Calculated properties

Ag<sub>2</sub>BeSiO<sub>4</sub> (I-4), temperature: 300 by Boltzmann equation in PET-MAD, on a structure that the potential relaxed and DFT didn't → mean lattice thermal conductivity at 300 K by the Boltzmann equation in a learned potential 2.66 W/(m K), lattice thermal conductivity in its best direction at 300 K by the Boltzmann equation in a learned potential 2.83 W/(m K), lattice thermal conductivity in its worst direction at 300 K by the Boltzmann equation in a learned potential 2.33 W/(m K), ratio of the best direction's lattice thermal conductivity to the worst's at 300 K by the Boltzmann equation in a learned potential 1.21, mean lattice thermal conductivity with one isotope of each element at 300 K by the Boltzmann equation in a learned potential 2.67 W/(m K), mean width of the phonons, as a share of their frequency, at 300 K by the Boltzmann equation in a learned potential 4.0 %
monoclinic scandium oxide fluoride by vdW-DF3-opt2 → magnetic moment 0.00 μB/atom
antifluorite Li2Te (Fm-3m) by r²SCAN → magnetic moment 0.00 μB/atom
BaHfAlP<sub>3</sub> (Cmcm), temperature: 300 by Boltzmann equation in PET-MAD, on a structure that the potential relaxed and DFT didn't → mean lattice thermal conductivity at 300 K by the Boltzmann equation in a learned potential 2.73 W/(m K), lattice thermal conductivity in its best direction at 300 K by the Boltzmann equation in a learned potential 4.27 W/(m K), lattice thermal conductivity in its worst direction at 300 K by the Boltzmann equation in a learned potential 1.41 W/(m K), ratio of the best direction's lattice thermal conductivity to the worst's at 300 K by the Boltzmann equation in a learned potential 3.02, mean lattice thermal conductivity with one isotope of each element at 300 K by the Boltzmann equation in a learned potential 2.74 W/(m K), mean width of the phonons, as a share of their frequency, at 300 K by the Boltzmann equation in a learned potential 2.2 %
CuTiTe<sub>2</sub> (P3m1) by r²SCAN → theoretical band gap 0.00 eV
KH<sub>2</sub>SI (Pmma) by HSE06 → theoretical band gap 4.96 eV
LiPt<sub>2</sub>Be (P4/mmm) by r²SCAN → formation energy -0.71 eV/atom
MoTcP2 (P-6m2) by r²SCAN → density 7.50 g/cm³, energy above competing phases 41 meV/atom, cohesive energy 5.30 eV/atom, states at Fermi level 0.36 per eV per atom
CsNi2Te2 (I4/mmm) by r²SCAN → formation energy -0.46 eV/atom
ZrBe<sub>5</sub> (P6/mmm) by r²SCAN → formation energy -0.26 eV/atom
β-thallium(I) tellurite by r²SCAN → formation energy -0.99 eV/atom
SrLaON (I4<sub>1</sub>md) by GW (G0W0@r2SCAN) → theoretical band gap 1.89 eV
Zr2In2Pb5C (R-3m) by r²SCAN → width of the hyperbolic range of photon energy 0.00 eV, chroma C* 4, lightness L* 87, redness a* 3, yellowness b* -2, least plasma energy over polarisations 2.46 eV
Sn(NH<sub>3</sub>)Br<sub>2</sub> (Cm) by r2SCAN+rVV10 → theoretical band gap 3.05 eV
ScCo<sub>2</sub>Ge<sub>2</sub> (I4/mmm), wavelength: 633, thickness: 10 by PBEsol → yellowness b* -7, chroma C* 8, share of sunlight that a flat surface absorbs 45 %, transmittance of daylight through a film 10 nm thick 34 %, width of the hyperbolic range of photon energy 0.00 eV, contrast of the reflectance between polarisations at 633 nm 14 points
MgPdCl<sub>5</sub> (P-1) by r2SCAN+rVV10 → volume 22.6 Å³/atom
Cu<sub>2</sub>ZrBr<sub>6</sub> (P-3) by r2SCAN+rVV10 → volume 26.8 Å³/atom
Li2TiO3 (Imm2) by r2SCAN, on the structure from HSE06 → electronic permittivity in r2SCAN 4.54
LiBeSb (R3m) by r2SCAN+rVV10, without spin-orbit coupling → electron effective mass 0.39 m_e
bismuth sulphide (Bi<sub>2</sub>S<sub>3</sub>) (R-3m) by HSE06 → theoretical band gap 1.35 eV [experimental value: Bi2S3 (Pnma): band gap 1.3 eV (298 K)]
Cs<sub>2</sub>Hg<sub>3</sub>Sn<sub>2</sub>S<sub>8</sub> (P-1) by r²SCAN → electronic permittivity 5.08
BaPt<sub>2</sub>Ga<sub>2</sub> (I4/mmm) by r²SCAN → volume 21.4 Å³/atom
Na2Sm3Hg2Tl2 (I4/mmm) by r²SCAN (remark: 4f moments left out; the magnetic order is undecided) → magnetic moment 0.12 μB/atom
Cs<sub>2</sub>CaHfO<sub>4</sub> (P2<sub>1</sub>/m) by r²SCAN (remark: without LO-TO splitting) → highest zone-center phonon 757 cm-1